Simulation summary

elementary step CH₃CHCH₂N(CH₃)CH₃* → CH₃CHCHN(CH₃)CH₃* + H* at the Ni/Si-terminated (111) surface of NiSi / r2SCAN+rVV10//rev-vdW-DF2 (remark: the same calculation in rev-vdW-DF2 missed its lab check; the barrier may be too low, as DFT didn't follow the whole path) / reaction barrier measured from the adsorbed reactant 1.33 eV
reaction RuCp(CO)* → Ru(Cp)* + CO* on Ru(10-11) / r2SCAN+rVV10//rev-vdW-DF2 (remark: this method puts whole depositions too far uphill) / ΔrE for separately adsorbed species 0.05 eV
amorphous In-Ga-Zn-O (In:Ga:Zn = 2:1:2), O atom (bonded to 4 In; 3.43 Å from the defect) at an O vacancy holding two H (charge 0; as two H on metals; the missing O was bonded to 2 In, 1 Ga and 1 Zn; nearest metals Zn at 1.9 Å, In at 2.2 Å, Ga at 2.3 Å, In at 2.6 Å and Zn at 3.1 Å) / r2SCAN (remark: such values missed their lab check; a learned potential made the glass; includes a lasting rearrangement of the glass) / nuclear quadrupole coupling constant C_Q of ¹⁷O -0.87 MHz / asymmetry parameter of the nuclear quadrupole interaction 0.27
Si-H-terminated α-cristobalite SiO₂(101) (4.9 groups/nm²), reaction BuSH → SBu* + H* (by S-H scission, opening one of the surface's Si-O bonds; BuSH = butanethiol), surface cell area 1.63 nm² / r2SCAN+rVV10 / dTS(H–O) of the bond formed in the reaction 1.06 Å / dTS(S–Si) of the bond formed in the reaction 2.36 Å / dTS(S–H) of the bond cleaved in the reaction 1.84 Å / dTS(O–Si) of the bond cleaved in the reaction 1.87 Å / lower limit on the imaginary-mode wavenumber at the TS 122 cm⁻¹
V_As centre in the near-interface region of Al₂O₃ on cation-terminated In₀.₅Ga₀.₅As(001), 1.9 Å in from the Al₂O₃-covered, cation-terminated bottom (001) surface of In₀.₅Ga₀.₅As, interface 2, site coordinated to 2 Ga and 2 In / HSE06 (remark: one site in one model; the defect moves or rebonds away from this site) / integrated spin density in charge state +3 0.00 μ_B / shortest In···In separation across the vacancy, charge state +3 4.26 Å
o-HfO₂ (Pca2₁, #29), Sr_Hf defect, charge-state-specific ground-state geometry / HSE06 (remark: not checked against measurements) / (0/-2) charge transition level above the VBM at -1.5% hydrostatic volume change 1.195 eV / (0/-2) charge transition level above the VBM at +1.5% hydrostatic volume change 1.195 eV / (0/-2) charge transition level above the VBM at -2% biaxial strain in the (001) plane 1.236 eV / (0/-2) charge transition level above the VBM at +2% biaxial strain in the (001) plane 1.140 eV / defect level E(0/-2) − Ev, uniaxially stressed along [100] to -1% strain 1.170 eV / defect level E(0/-2) − Ev, uniaxially stressed along [100] to +1% strain 1.214 eV
gaseous HfCl(NH2), name: amidochlorohafnium / ωB97M-V//ωB97X-D3(BJ) (remark: the spin-orbit correction may lower a closed shell slightly too much) / contribution of hafnium 6s atomic orbitals to the molecular orbital that loses an electron on vertical ionization 62 % / contribution of hafnium 5d atomic orbitals to the molecular orbital that loses an electron on vertical ionization 31 % / weight of the vertical-ionisation hole orbital outside the span of the occupied free-atom shells 5 % / √⟨r²⟩ of the orbital emptied upon vertical ionization 1.8 Å
isolated slab with 3 metal-atom layers built from bulk Fm-3m ZrO₂ in the (110) orientation, pristine surface, fixed symmetry / r2SCAN+rVV10 (remark: not checked against measurements; keeps its phase only while its symmetry is held) / mean bond length in cation plane 1 from each surface, averaged over both sides 2.136 Å / mean bond length in cation plane 2 from each surface, averaged over both sides 2.210 Å
amorphous In-Ga-Zn oxide (In:Ga:Zn = 1:1:4), O atom (neighbours Zn at 1.91 Å (which has 4 O), Zn at 1.98 Å (4 O), Zn at 1.99 Å (4 O); 3.39 Å from the defect) at an O vacancy holding one H (charge -1; as H on metal; the missing O was bonded to 1 In and 2 Zn; nearest metals Zn at 1.9 Å, Zn at 1.9 Å, In at 2.5 Å, Zn at 3.0 Å and Ga at 3.1 Å) / r2SCAN (remark: not checked against measurements; a learned potential made the glass; metals trap two of the electrons, and in HSE06 such forms are almost never as stable as charge +1; includes a lasting rearrangement of the glass; without the cell's charged background, about 0.2 eV higher per unit of positive charge; with the core hole its sign may differ) / O 1s XPS binding energy shift (initial-state approximation) referenced to the mean of all O sites in the defect-free film -0.56 eV / O 1s binding energy shift in the initial-state approximation, relative to the same atom without the defect -1.30 eV
InGaZnO₄ (amorphous), reaction In-O + H2O → In-OH + H-O of one molecule with one In-O bond, lowest obtained in a survey of bonds of the same type / PBE0-D3(BJ) on r2SCAN+rVV10 geometries (remark: the same calculation in r2SCAN+rVV10 missed its lab check on reaction energies; a learned potential made the glass; the search is unsure in glasses with a metal; the attacked bond doesn't fully break) / reaction energy relative to the gas-phase molecule and the pristine glass (negative = exothermic) -0.65 eV
pristine W(110), reaction [C5H13O2Si]* + Hf(OtBu)4 → OtBu* + [C5H13O2Si]Hf(OtBu)3* (Hf(OtBu)4 = tetrakis(tert-butoxo)hafnium) at a full inhibitor layer of trimethoxy(propyl)silane (bound by Si(nPr)(OMe)3 → SiC5H13O2* + CH2O* + ½ H2; 2.0 per nm²), surface cell area 1.48 nm² / optB88-vdW//r2SCAN+rVV10 (remark: not checked against measurements; from a constrained structure, not a true saddle) / apparent activation energy relative to the separated reactants 3.89 eV / activation barrier from the adsorbed state 5.30 eV
indium gallium oxide (amorphous, 1 In per 1 Ga), In atom (bonded to 6 O; 3.20 Å from the defect) at an O vacancy (charge +2; the missing O was bonded to 1 In and 2 Ga; nearest metals Ga at 1.8 Å, In at 2.3 Å, Ga at 2.7 Å, Ga at 2.8 Å and In at 3.2 Å) / LAK on r2SCAN geometries (remark: such values missed their lab check, which had only other elements; a learned potential made the glass; includes a lasting rearrangement of the glass) / C_Q(¹¹⁵In) 156 MHz
indium gallium oxide (amorphous, 1 In per 5 Ga), H atom (neighbours Ga at 1.69 Å (which has 4 O), Ga at 1.82 Å (4 O); nearest O at 2.65 and 2.68 Å) at an O vacancy holding one H (charge 0; as H on metal; the missing O was bonded to 3 Ga; nearest metals Ga at 1.9 Å, Ga at 1.9 Å, Ga at 2.0 Å, Ga at 3.1 Å and Ga at 3.6 Å) / LAK on r2SCAN geometries (remark: not checked against measurements; a learned potential made the glass; this form is never the stable one in HSE06) / A_iso(¹H) 83.9 MHz / principal hyperfine parameter Aii of ¹H (smallest in magnitude) 76.5 MHz / A_mid(¹H) (hyperfine principal value of intermediate magnitude) 79.1 MHz / strongest principal hyperfine coupling to the hydrogen-1 nucleus 96.0 MHz
AlRu (Pm-3m, #221), vacancy-mediated migration of tin, substitutional on the Al site, paired with V_Al / r2SCAN (remark: this method missed its lab check; a structure wasn't relaxed in its final electronic state; the vacancy wasn't relaxed in its final electronic state) / diffusion activation energy at constant vacancy concentration 3.22 eV
the gas-phase dissociative electron attachment e⁻ + B(CH2Ph)Cl2 → BCl2 + CH2Ph⁻ / B2GP-PLYP-D3(BJ)//ωB97X-D3(BJ) (remark: not checked against measurements) / minimum energy thermochemically required for the reaction at 0 K 3.08 eV
electron-impact fragmentation of Si₃Cl₈ gas into a rearranged SiCl₃SiClSiCl₃⁺ cation and the atomic anion Cl⁻, parent molecule: octachlorotrisilane / PBE0-D3(BJ)//ωB97X-D3(BJ) (remark: not checked against measurements) / minimum energy thermochemically required for the reaction at 0 K 8.39 eV
bare hexagonal La2O3(0001), Cl atom (in Cl3Hf; bonded to Hf) of the adsorbed product of the step HfCl4 → HfCl3* + Cl*, coverage 0.83 per nm² / HSE06 ΔSCF on r2SCAN+rVV10 geometries (remark: its lab check passed, but had no case like this; the product may have lower forms; a little less sure, as it converged slowly) / Cl 2p3/2 XPS peak position on a binding-energy scale zeroed at the adsorbate-free surface's vacuum level and calibrated with one measured line 202.79 eV
amorphous In-Ga-Zn-O (In:Ga:Zn = 1:3:6), O atom (bonded to 2 Ga and 1 Zn; 3.18 Å from the defect) at interstitial H (charge -1; as a hydroxyl; nearest metals Ga at 2.4 Å, Zn at 2.6 Å, In at 2.7 Å, In at 2.7 Å and Zn at 3.0 Å) / HSE06 on r2SCAN geometries (remark: such values missed their lab check; a learned potential made the glass; metals trap two of the electrons, and in HSE06 such forms are almost never as stable as charge +1) / nuclear quadrupole coupling constant C_Q of ¹⁷O 5.04 MHz
[Ga(C₂H₃O₂)(H₂O)₅]²⁺ dissolved in water, octahedral, singlet, ligand bound by 1 carboxyl O; ligand, in any protonation state: acetate / ωB97M-V/SMD//B3LYP-D4 with 12 explicit outer waters (remark: a structure keeps a stray imaginary mode) / net intrinsic atomic orbital charge of the outer-sphere water molecules 0.75 e
SnCl₄ adsorbed on the clean α-Al₂O₃(0001) surface, molecular adsorption, coverage 0.73 nm⁻² / r2SCAN+rVV10 (remark: not checked against measurements; partly dissociated, with a bond stretched by over 18%; at best metastable, as a reacted form is lower in r2SCAN+rVV10) / electronic adsorption energy ΔE_ads, exothermic negative -2.64 eV
K adatom on a free-standing 1T-HfSe₂ monolayer containing a single top-layer Se vacancy, at the highest point of the minimum-energy path through the sheet / r2SCAN+rVV10 (remark: the spin state depends on the k-mesh) / Hirshfeld magnetic moment of K 0.01 μ_B / total spin moment of the cell 1 μ_B
gaseous [La(OMe)3]2 / PBE0-D3(BJ) / r_min(La–O), centre to ligand 2.147 Å / longest La-O bond length, centre to ligand 2.424 Å / q_IAO of the central La 1.28 e / q(La) of the central atom from Bader analysis 2.21 e / central atom–central atom distance 3.837 Å
gaseous HfCl(OH), name: chloro(hydroxo)hafnium / binary-encounter-Bethe (BEB) theory on Hartree-Fock orbitals with an ωB97M-V threshold (remark: not checked against measurements; Hartree-Fock's electronic state may differ from DFT's; the spin-orbit correction may lower a closed shell slightly too much) / Maxwellian EII rate coefficient at kT_e = 2 eV 8.5e-16 m³/s / Maxwellian EII rate coefficient at kT_e = 3 eV 4.5e-15 m³/s / Maxwellian EII rate coefficient at kT_e = 5 eV 2.1e-14 m³/s / Maxwellian EII rate coefficient at kT_e = 10 eV 8.5e-14 m³/s
two-quintuple-layer α-In₂Se₃ slab with stacking sequence AcBbA-BcCaB and both tetrahedral sides adjoining the van der Waals gap, with -2% biaxial strain applied, stacking notation starts at the bottom, capitals mark anions / HSE06 on r2SCAN+rVV10 geometries (remark: not checked against measurements; a layer's own planes slip at some shifts, so it may keep its form only by symmetry) / VBM vs. upper vacuum level (at 0.22 of Γ→M) -6.814 eV / layer-resolved VBM weight (layer 1, numbered bottom to top) 4 % / layer-resolved VBM weight (layer 2, numbered bottom to top) 96 % / conduction band minimum at Γ relative to the top vacuum level -5.495 eV / proportion of the conduction-band-edge state localised in layer 1 from the bottom 49 % / proportion of the conduction-band-edge state localised in layer 2 from the bottom 51 %
COOH on Al/Rh-terminated RhAl(110) / r2SCAN+rVV10//rev-vdW-DF2 (remark: the same calculation in rev-vdW-DF2 missed its lab check) / formation energy w.r.t. H₂O(g) + CH₄(g) + H₂(g) 1.19 eV
Nb(110) at a terrace loading of 3.3 Br/nm², etch step *NbBr + *Br → NbBr2(g) (the Nb is an adatom, and takes Br from the terrace), 1.23 nm² supercell / transition-state theory on rev-vdW-DF2//r2SCAN+rVV10 (remark: not checked against measurements; the products lie above the transition state) / log10 of the rate constant for crossing the barrier (in s⁻¹) at 25 °C 11.6 / log10 of the rate constant for crossing the barrier (in s⁻¹) at 250 °C 11.8 / log10 of the rate constant for crossing the barrier (in s⁻¹) at 600 °C 12.0
PtAl (P213), Al on Pt's site paired with one Pt vacancy / r2SCAN + transition-state theory with r2SCAN vibrations (remark: this method missed its lab check on diffusion in compounds) / log10 Dd (Dd in cm²/s, diffusivity of the defect itself, T = 300 °C) -24.1
Si₂N₂O (Cmc2₁, #36), Sb_Si defect, charge 0, spin 1/2, about C1 symmetry, nucleus: Si with 1 O at 1.60 Å and 3 N at 1.69 to 1.75 Å, 3.07 Å from the atom with the most spin / DD-PBE0 on HSE06 geometries / spin density integrated over the atom's Voronoi cell 0.009 electrons
Cu(100)-supported Ti6 cluster, most favorable adsorption geometry found, cluster unreacted with the surface / RPBE (remark: the same calculation in r2SCAN+rVV10 missed its lab check; a larger cell may hold a lower, longer shape; rests on an intact structure that is metastable against reacting with the surface) / energy gain per atom on clustering of isolated adatoms (positive if clustering is favourable) 0.83 eV / detachment energy of one atom to an isolated adatom 0.96 eV / E/atom above the bulk metal 0.90 eV / Eb/n relative to isolated gas-phase atoms (positive = bound) 3.91 eV / binding energy relative to separate adsorbed clusters of 4 and 2 atoms (positive if bound) 0.95 eV / binding energy relative to separate adsorbed clusters of 3 and 3 atoms (positive if bound) 0.86 eV
non-crystalline TiO₂ with 4.1 surface OH groups per square nanometer, reaction O-H* + MoCl5 → O-MoCl4* + HCl at a full inhibitor layer of trimethoxy(propyl)silane (bound by Si(nPr)(OMe)3 + H* → SiC5H13O2* + CH4O; 2.0 per nm²), less one molecule per cell,, supercell area 1.46 nm², p_gas = 10 Pa / transition-state theory on HSE06-D3(BJ)//r2SCAN+rVV10 (remark: not checked against measurements; one patch of a glass that a learned potential made; with estimated vibrations) / log₁₀ of the net reaction rate per surface site (s⁻¹) at 250 °C, side reactions ignored 2.7 / log₁₀ of the net reaction rate per surface site (s⁻¹) at 400 °C, side reactions ignored 3.2 / log₁₀ of the net reaction rate per surface site (s⁻¹) at 550 °C, side reactions ignored 2.5
ZrCl4 (P2/c) / r2SCAN+rVV10//rev-vdW-DF2 (remark: not checked against measurements; has imaginary modes) / formation free energy at 200 °C including harmonic vibrational contributions, with solid Zr and Cl₂ gas at 1 bar as reference states -1.853 eV atom⁻¹ / formation free energy at 300 °C including harmonic vibrational contributions, with solid Zr and Cl₂ gas at 1 bar as reference states -1.794 eV atom⁻¹ / formation free energy at 400 °C including harmonic vibrational contributions, with solid Zr and Cl₂ gas at 1 bar as reference states -1.735 eV atom⁻¹
gallium zinc oxide (amorphous, 5 Ga per 1 Zn), Ga atom (bonded to 5 O; 3.29 Å from the defect) at an O vacancy holding one H (charge +1; as H on metal; the missing O was bonded to 2 Ga and 2 Zn; nearest metals Ga at 1.9 Å, Zn at 2.0 Å, Zn at 2.3 Å, Ga at 2.4 Å and Ga at 3.2 Å) / r2SCAN (remark: not checked against measurements; a learned potential made the glass; without the cell's charged background, about 0.2 eV higher per unit of positive charge; with the core hole its sign may differ) / Ga 1s XPS binding energy shift (initial-state approximation) referenced to the mean of all Ga sites in the defect-free film 0.14 eV / Ga 1s binding energy shift in the initial-state approximation, relative to the same atom without the defect 0.05 eV